Task: estimate the HSE06 hybrid DFT result for Ca9TeSe2C9 (P-62m) (remark: doubtful: it includes the strain energy of another functional's geometry).
Answer: energy of mixing from Ca3SeC3 and Ca3TeC3 in the P-6m2 structure 2.236 meV/atom